formula & system & functional & nearest-neighbour distance d$_{NN}$ of Ar (neighbour: Te), charge 0 [Å] \\
\hline
rhombohedral antimony tritelluride & Ar interstitial (Ar$_{\mathrm{i}}$) & DD-RSH-CAM & 3.15 \\